Computed values

## Al5C3N [#186]
PBEsol results
wavenumber of the lowest-lying optical phonon at the Brillouin zone centre (negative if imaginary): 80.52 cm^-1
⟨ε∞⟩: 7.266
polarization-averaged long-wavelength refractive index: 2.696

## InAlB2N4 [#6]
M05 results
calculated Eg^dir: 4.405 eV

## Ga2Sc2AlN5 [#160], at 9 GPa
evGW0@r2SCAN results
calculated Eg^dir: 2.750 eV

## Rh2O3(II)-type gallium oxide, +1% biaxial strain in the (100) plane
r2SCAN results
wavenumber of the lowest-lying optical phonon at the Brillouin zone centre (negative if imaginary): 134.8 cm^-1
⟨ε∞⟩: 4.240
polarization-averaged long-wavelength refractive index: 2.059
experimental value: unstrained Ga2O3 (β, C2/m): electronic permittivity 3.57, refractive index 1.95 (at 589 nm)